Simulation summary

## tetragonal Ta2Si [I4/mcm], Si on Ta's site paired with one Ta vacancy
PBEsol results
remark: the same calculation in r2SCAN missed its lab check on diffusion in compounds; a lower path may exist
basal-plane migration energy: 3.71 eV
activation enthalpy of diffusion perpendicular to c, ΔH_f + ΔH_m, at stoichiometry and 300 °C: 8.32 eV
basal-plane migration barrier relative to the lowest metastable state on the path: 3.18 eV
E_m along c: 3.28 eV
E_a of diffusion along [001], formation energy included, stoichiometric material at 300 °C: 7.90 eV
E_m (∥ c) from the lowest metastable minimum on the path: 2.89 eV

## the Al vacancy on Al-terminated D022 Al3Ti(110), ideal cut, lowest-energy termination
PBEsol results
remark: the same calculation in r2SCAN missed its lab check on pure metals' adatoms
activation energy for migration along [-110]: 0.65 eV
total activation energy of diffusion (E_form + E_mig) in the [-110] direction, stoichiometric crystal at 300 °C: 2.00 eV
migration barrier across [-110]: 1.07 eV
Q_⊥ (E_f + E_m) for diffusion perpendicular to [-110], stoichiometric crystal at 300 °C: 2.42 eV

## diffusion of the Si self-interstitial along the coincidence interface of Si-terminated CoSi2(111) with N-terminated WC-type TaN(0001), 7:12 heterointerface supercell, azimuthal angle 10.9°, misfit strain of -2.2% and -2.2% accommodated in TaN
PBEsol results
remark: the same calculation in r2SCAN missed its lab check; an idealized interface; a path might leave an antisite behind; a lower structure may exist; the clean interface may be only metastable
migration energy barrier in the [-101] direction: 2.08 eV
migration energy barrier in the [1-21] direction: 2.08 eV

## diffusion of the Si vacancy along the coincidence interface of Pnma NiSi(010) with two sheets of graphene, matched at 4:21 surface cells, rotated by 12.6°, graphene strained by 2.4% and 1%
RPBE+D4 results
remark: the same calculation in r2SCAN missed its lab check; an idealized interface
migration energy barrier in the [100] direction: 1.44 eV
migration energy barrier in the [00-1] direction: 1.44 eV

## Al adatom on Li-terminated L12 Al3Li(100), lowest-energy displacement pattern found for the top atoms in the termination's own unit cell
PBEsol results
remark: the same calculation in r2SCAN missed its lab check on pure metals' adatoms; its lowest form is Al on Li's site plus Li adatom; may not be converged with the cell's size; this form of the face wouldn't be stable in equilibrium
diffusion barrier E_m: 0.29 eV
Arrhenius activation energy for diffusion (formation + migration), stoichiometric material at 300 °C: 0.49 eV
saddle-point energy relative to the unreconstructed defect: 0.17 eV

## the Al adatom on Al-terminated CsCl-type RuAl(100), ideal cut, lowest-energy termination
r2SCAN results
remark: this method missed its lab check on pure metals' adatoms; uses lower magnetic states in which it wasn't relaxed
diffusion barrier E_m: 0.41 eV
Arrhenius activation energy for diffusion (formation + migration), stoichiometric material at 300 °C: 2.60 eV

## W adatom on the bcc W(321) surface, ideal bulk-truncated surface
r2SCAN results
remark: this method missed its lab check; a lower path may exist
migration barrier across [-111]: 2.34 eV
overall activation energy of diffusion transverse to [-111] (formation and migration combined): 3.14 eV

## cubic PtAl2 [Fm-3m], Pt on Al's site paired with one Al vacancy
RPBE results
remark: the same calculation in r2SCAN missed its lab check on diffusion in compounds; its lowest form is 2 × Al vacancy plus Pt interstitial; a lower path may exist
migration barrier E_m: 1.44 eV
E_a of diffusion including the defect formation energy, stoichiometric compound at 300 °C: 5.01 eV
migration barrier relative to the lowest metastable state along the path: 0.78 eV

## the Zr adatom on Al/Zr-terminated L12 Zr3Al(110), ideal cut, lowest-energy termination
PBEsol results
remark: the same calculation in r2SCAN missed its lab check on pure metals' adatoms; its lowest form is Zr on Al's site plus Al adatom; this ideal face wouldn't be stable in equilibrium
activation energy for migration along [001]: 1.67 eV
total activation energy of diffusion (E_form + E_mig) in the [001] direction, stoichiometric crystal at 300 °C: 1.93 eV
diffusion barrier along [001] measured from the lowest-energy metastable state on the pathway: 1.48 eV
energy of the saddle point for diffusion in the [001] direction with respect to the unreconstructed defect: 1.46 eV
migration barrier across [001]: 0.64 eV
Q_⊥ (E_f + E_m) for diffusion perpendicular to [001], stoichiometric crystal at 300 °C: 0.91 eV

## tetragonal Os2Al3 [I4/mmm], Os on Al's site paired with one Al vacancy
RPBE results
remark: the same calculation in r2SCAN missed its lab check on diffusion in compounds; its lowest form is Os vacancy plus 2 × Os on Al's site; a lower path may exist; uses lower magnetic states in which it wasn't relaxed
E_m along c: 2.87 eV
E_a of diffusion along [001], formation energy included, stoichiometric material at 300 °C: 5.57 eV
E_m (∥ c) from the lowest metastable minimum on the path: 2.22 eV
E_TS for migration along [001], with the unreconstructed defect as the energy zero: 2.21 eV

## diffusion of the Al self-interstitial along the coincidence interface of Al-terminated θ-CuAl2(001) with two sheets of graphene, near-coincidence match of 3:20 surface cells, in-plane rotation 15°, misfit accommodated by straining graphene 3.5% and -0.4%
r2SCAN+rVV10 results
remark: the same calculation in r2SCAN missed its lab check; an idealized interface
migration energy barrier in the [010] direction: 0.32 eV
migration energy barrier in the [-100] direction: 0.32 eV

## diffusion of the interstitial C along the Σ3 (111)[1-10] symmetric tilt grain boundary in CsCl-type RhAl
RPBE results
remark: not checked against measurements
migration energy barrier in the [1-10] direction: 0.78 eV
migration energy barrier in the [11-2] direction: 0.78 eV
lowest-direction migration energy relative to bulk: 0.31 eV
migration barrier in the easiest direction minus the bulk's, plus the segregation energy: -1.58 eV